Computed values

[rev-vdW-DF2//r2SCAN+rVV10] amorphous WO3 with 4.1 OH per nm² (a model of tungsten's native oxide), carrying the product of O-H* + Ru(EtCp)(NC4H4) → O-Ru(EtCp)* + pyrrole, reaction Ru(EtCp)* + H2 → RuH(EtCp)* + H* (with that H on an atom that held the fragment), supercell area of 1.46 nm² (remark: not checked against measurements; includes a rearrangement of the surface; one patch of a glass that a learned potential made; the reference surface relaxed to a lower form): transition-state energy relative to the adsorbed state = 1.29 eV
[r2SCAN+rVV10] aminated monoclinic HfO2(001) surface with 3.8 NH2 and 3.8 OH groups per nm² (all in bridging sites), reaction Mo(CO)6 → Mo(CO)5* + CO, supercell area of 1.06 nm² (remark: this method missed its lab check on barriers; the slab has a lower form): transition-state energy relative to the adsorbed state = 1.30 eV, apparent activation energy relative to the separated reactants = 0.66 eV
[r2SCAN+rVV10] amorphous Al2O3 with 7.2 × 10¹⁴ F atoms/cm², reaction F* + MoCl5 → Cl* + MoFCl4, supercell area of 1.11 nm² (remark: this method missed its lab check on barriers; includes a rearrangement of the surface; one patch of a glass that a learned potential made; other bonds change too; the adsorbed molecule has a nearly broken bond; the slab has a lower form): transition-state energy relative to the adsorbed state = 0.33 eV
[optB88-vdW//r2SCAN+rVV10] clean TiN(100) surface, reaction W(CO)6 → W(CO)5* + CO* at a full inhibitor layer of aniline (bound by aniline → C6H6N* + ½ H2; 4.5 per nm²), supercell area of 1.78 nm² (remark: not checked against measurements; an unconfirmed saddle; its electronic state is in doubt): transition-state energy relative to the adsorbed state = 2.29 eV
[RPBE//r2SCAN+rVV10] W(110) with a (2×1) overlayer of 0.5 ML O in threefold hollow sites, reaction Ru(tmm)(CO)3 → Ru(tmm)(CO)2* + CO* (Ru(tmm)(CO)3 = tricarbonyl(trimethylenemethane)ruthenium), supercell area of 1.13 nm² (remark: r2SCAN+rVV10 missed its lab check on barriers; a bond of the adsorbed molecule is much longer than in the gas; a lower path may exist; a lower, reacted state exists; the saddle may be that of another motion): transition-state energy relative to the adsorbed state = 0.18 eV
[HSE06-D3(BJ)//r2SCAN+rVV10] SiOCH model surface of methylated a-SiO2 (2.8 Si-CH3/nm², 1.4 OH/nm²), reaction O-H* + Co(iPr-amd)2 → O-Co(iPr-amd)* + HiPr-amd (Co(iPr-amd)2 = bis(N,N'-diisopropylacetamidinato)cobalt), supercell area of 1.45 nm² (remark: r2SCAN+rVV10 missed its lab check on barriers; one patch of a glass that a learned potential made; the slab may have a lower form): transition-state energy relative to the adsorbed state = 0.19 eV, apparent activation energy relative to the separated reactants = -1.01 eV
[ωB97M-V//r2SCAN+rVV10] amorphous Si2N2O with 1.7 NH2, 3.4 OH and 3.4 NH per nm², reaction N-H* + Ru(PhEt)(Et-chd) → N-Ru(PhEt)(Et-chd·H)* (Ru(PhEt)(Et-chd) = (1-ethyl-1,4-cyclohexadiene)(ethylbenzene)ruthenium), 1.18 nm² cell (remark: r2SCAN+rVV10 missed its lab check on barriers; a lower path may exist; its edge-sharing tetrahedra may be unusually reactive; one patch of a glass that a learned potential made; the slab has a lower form): transition-state energy relative to the adsorbed state = 1.84 eV, apparent activation energy relative to the separated reactants = 0.72 eV
[rev-vdW-DF2//r2SCAN+rVV10] Mo(110) with a (2×1) overlayer of 0.5 ML O in threefold hollow sites, reaction RuCp2 → C10H9Ru* + H* (by C-H scission, on the surface's metal atoms; RuCp2 = bis(cyclopentadienyl)ruthenium), supercell area of 1.12 nm² (remark: r2SCAN+rVV10 missed its lab check on barriers): transition-state energy relative to the adsorbed state = 0.78 eV, apparent activation energy relative to the separated reactants = 0.11 eV
[r2SCAN+rVV10] clean copper (111) surface, reaction Mn(iPr-amd)2 → Mn(iPr-amd)* + iPr-amd* (Mn(iPr-amd)2 = bis(N,N'-diisopropylacetamidinato)manganese), supercell area of 1.48 nm² (remark: this method missed its lab check on barriers; crowded by its periodic images; from a constrained structure, not a true saddle; the adsorbed molecule has a nearly broken bond): transition-state energy relative to the adsorbed state = 0.15 eV
[RPBE//r2SCAN+rVV10] clean cobalt (0001) surface, reaction HfCp2Cl2 → C10H9Cl2Hf* + H* (by C-H scission; HfCp2Cl2 = dichlorobis(cyclopentadienyl)hafnium), supercell area of 0.84 nm² (remark: r2SCAN+rVV10 missed its lab check on barriers; crowded by its periodic images; the adsorbed molecule has a nearly broken bond): transition-state energy relative to the adsorbed state = 0.41 eV
[ωB97M-V//r2SCAN+rVV10] β-Si3N4(0001) surface terminated with 6.0 OH nm⁻² and 6.0 NH nm⁻², reaction O-H* + Mo(PhEt)2 → O-Mo(PhEt)(PhEt·H)* (Mo(PhEt)2 = bis(ethylbenzene)molybdenum), supercell area of 1.50 nm² (remark: r2SCAN+rVV10 missed its lab check on barriers; a lower path may exist; the slab has a lower form): transition-state energy relative to the adsorbed state = 1.66 eV, apparent activation energy relative to the separated reactants = 0.63 eV
[optB88-vdW//r2SCAN+rVV10] H-terminated 4H-SiC(0001) (one H per surface Si atom), reaction Si-H* + MoCl5 → Si-Cl* + MoHCl4, supercell area of 0.98 nm² (remark: r2SCAN+rVV10 missed its lab check on barriers; on the hexagonally stacked one of this polytype's two terraces): transition-state energy relative to the adsorbed state = 1.43 eV, apparent activation energy relative to the separated reactants = 0.94 eV
[optB88-vdW//r2SCAN+rVV10] clean ruthenium (0001) surface, reaction C3H8N* + H2O → NMe3 + OH* at a full inhibitor layer of trimethylamine (bound by NMe3 → C3H8N* + ½ H2; 3.2 per nm²), supercell area of 1.57 nm² (remark: r2SCAN+rVV10 missed its lab check on layers' densities and losses; includes a rearrangement of the surface): transition-state energy relative to the adsorbed state = 0.95 eV
[r2SCAN+rVV10] amorphous InGaZnO4 with 6.9 OH per 100 Å² of surface, reaction Ru(dmbd)(CO)3 → Ru(dmbd)(CO)2* + CO (Ru(dmbd)(CO)3 = tricarbonyl(2,3-dimethylbutadiene)ruthenium), supercell area of 1.16 nm² (remark: this method missed its lab check on barriers; one patch of a glass that a learned potential made; the slab has a lower form): transition-state energy relative to the adsorbed state = 1.48 eV, apparent activation energy relative to the separated reactants = 0.56 eV
[r2SCAN+rVV10] H-terminated Si(110) (one H per top-layer Si atom), reaction Si-H* + Ge2H6 → Si-GeH3* + GeH4, supercell area of 1.25 nm² (remark: this method missed its lab check on barriers; a lower path may exist): transition-state energy relative to the adsorbed state = 2.51 eV, apparent activation energy relative to the separated reactants = 2.27 eV
[r2SCAN+rVV10] disordered RuO2 on Ru(0001) with an OH density of 3.8 nm⁻² (ruthenium native-oxide model), reaction O-H* + RuCp2 → O-Ru(C5H5)* + CpH (RuCp2 = bis(cyclopentadienyl)ruthenium), supercell area of 1.57 nm² (remark: this method missed its lab check on barriers; one patch of a glass that a learned potential made): transition-state energy relative to the adsorbed state = 1.62 eV, apparent activation energy relative to the separated reactants = 0.51 eV